NbRuGe [Ima2, #46] by r2SCAN meta-GGA -> resistivity times mean free path along worst axis 59.6 ×10⁻¹⁶ Ω m²
LaCu4Si3 [P4/mmm] by r2SCAN meta-GGA -> wavelength (dip in reflectance) 580 nm, reflectance (dip in reflectance) 36 %
Ca3Mg3In8 [Immm, #71] by r2SCAN meta-GGA -> nearest neighbours (In–In) 2.86 Å, nearest neighbours (Mg–In) 2.95 Å, nearest neighbours (Ca–In) 3.40 Å
Cs5PuO6 [C2/m, #12] by r2SCAN meta-GGA -> effective density of valence states at 300 K 1.6e+20 per cm³, distance to the next valence band of its spin 0.00 eV, distance to the valence top of the other spin 0.04 eV
RbK2Br3 [P-3m1, #164] by r2SCAN+rVV10 -> distance to the next valence band 0.00 eV
PbCd4Te5 [Imm2, #44] by r2SCAN+rVV10 -> field gradient Vzz (Pb) -3.50 ×10²¹ V/m², field gradient's asymmetry (Pb) 0.45
Ba10Ge7O3 [P-6m2, #187] by r2SCAN meta-GGA -> electrons outside the atoms per formula unit 0.21
AgCoAsO4 [I-4] by r2SCAN+U -> electrons per atom (filled shells, As 4p) 1.2, band centre from the valence band top (filled shells, As 4p) -5.88 eV, electrons per atom (filled shells, O 2p) 5.1, band centre from the valence band top (filled shells, O 2p) -3.72 eV